Formula & Method & Remark & Energy of substitutional Co above the most favourable Co configuration there [eV] & Energy of substitutional Co paired with an Ru-site vacancy, relative to the lowest-energy Co state there [eV] \\
\hline
Co diffusion in bulk hcp Ru & r²SCAN & this method missed its lab check & 0.00 & 2.76 \\